First-principles data

At the r²SCAN level, Ag2Ba2IBr5 in No. 8 shows a ΔEf of -1.73 eV per atom.
According to optB86b-vdW, In3SbTe2 (IST) in No. 164 has a ΔEf of -0.21 eV per atom.
At the r²SCAN level, TaHfN in No. 31 shows a ΔEf of -1.21 eV per atom.
At the TPSS level, Mo3Ti3Ge2Si in No. 189 shows a ΔEf of -0.56 eV per atom.
At the r²SCAN level, AsSeI in P21/m (remark: doubtful: it includes the strain energy of another functional's geometry) shows a ΔEf of -0.26 eV per atom.
At the vdW-DF-cx level, Ti2C in Cmcm (remark: doubtful: it includes the strain energy of another functional's geometry) shows a ΔEf of -0.69 eV per atom.
At the optB86b-vdW level, Sc2Ge2Se7 in No. 12 (remark: doubtful: it includes the strain energy of another functional's geometry) shows a ΔEf of -0.68 eV per atom.
According to PET-OMAD-S (machine-learned potential), SnMg2SiP4 in No. 82 has a ΔEf of -0.35 eV per atom.
At the PET-MAD-S 1.6 (machine-learned potential) level, GaNbN2 in No. 156 shows a ΔEf of -0.65 eV per atom.
At the GGA-PBEsol level, CuZnVO4 in Cmcm shows a ΔEf of -1.69 eV per atom.
At the r²SCAN level, Ga3Ba2Si in No. 191 shows a ΔEf of -0.59 eV per atom.
According to PET-OMat-S (machine-learned potential), PdNiTi4 in No. 65 has a ΔEf of -0.36 eV per atom.
According to HSE, Sn3Al3Fe4Mn2 in No. 44 has a ΔEf of 0.02 eV per atom.
At the r2SCAN+D4 level, Lu2S2BrI in No. 25 shows a ΔEf of -2.27 eV per atom.
At the r2SCAN+D3(BJ) level, Al4SrBa in No. 216 shows a ΔEf of -0.24 eV per atom.
At the BLYP level, Ag3Cu3Mo2 in No. 38 (remark: doubtful: it includes the strain energy of another functional's geometry) shows a ΔEf of 0.61 eV per atom.
According to HSE, AuRb2Br in No. 160 has a ΔEf of -1.04 eV per atom.
According to LDA, Ti3Ir2ZnGa2Al in Amm2 (remark: doubtful: it includes the strain energy of another functional's geometry) has a ΔEf of -0.64 eV per atom.
According to SCAN+rVV10, RbIrF6 (rubidium hexafluoroiridate(V)) in No. 166 (remark: doubtful) has a ΔEf of -2.08 eV per atom.
At the LDA level, ZrNbAlC in P-6m2 shows a ΔEf of -0.67 eV per atom.
According to PET-OMAD-S (machine-learned potential), Zn3CdS2Se2 in No. 38 has a ΔEf of -0.69 eV per atom.
At the r2SCAN+SOC level, Cd2B in No. 164 shows a ΔEf of 0.26 eV per atom.
According to GGA-PBEsol, Al2In3PAs4 in No. 160 has a ΔEf of -0.27 eV per atom.
According to GGA-PBEsol, SnRbP in No. 156 has a ΔEf of -0.34 eV per atom.
At the r²SCAN level, K4Pb2Bi3Sb in Cm shows a ΔEf of -0.32 eV per atom.
At the LDA level, PbSi2Ge3 in No. 156 shows a ΔEf of 0.17 eV per atom.
At the LDA+SOC level, AlIn4P4As in No. 119 (remark: doubtful: it includes the strain energy of another functional's geometry) shows a ΔEf of -0.27 eV per atom.
At the HSE level, WTl6O12 in No. 148 (remark: doubtful: it includes the strain energy of another functional's geometry) shows a ΔEf of -0.94 eV per atom.
At the r²SCAN level, HfTe in No. 187 shows a ΔEf of -0.77 eV per atom.
According to SevenNet-0 (machine-learned potential), Na4K2Rb2SeS3 in No. 107 has a ΔEf of -1.08 eV per atom.
At the r2SCAN-L level, PtNiCu6 in P4/mmm shows a ΔEf of -0.06 eV per atom.
At the LDA level, Pd5SnGe in P4/mmm (remark: doubtful: it includes the strain energy of another functional's geometry) shows a ΔEf of -0.49 eV per atom.